Simulation summary

## LaAg2Sn2 (space group P21/m, No. 11)
r2SCAN meta-GGA results
nearest neighbours (Ag–Sn): 2.65 Å
nearest neighbours (La–Sn): 3.47 Å

## Ca3AgBi3 (space group C2/m, No. 12)
r²SCAN+rVV10 results
nearest neighbours (Ag–Bi): 2.85 Å
nearest neighbours (Ca–Ag): 3.14 Å
nearest neighbours (Ca–Bi): 3.20 Å

## BaAgZnF6 (space group C2, No. 5)
r2SCAN meta-GGA results
nearest neighbours (Zn–F): 1.96 Å
nearest neighbours (Ag–F): 2.11 Å
nearest neighbours (Ba–F): 2.57 Å

## Cs3P7 (space group P41, No. 76)
r²SCAN+rVV10 results
nearest neighbours (P–P): 2.13 Å
nearest neighbours (Cs–P): 3.54 Å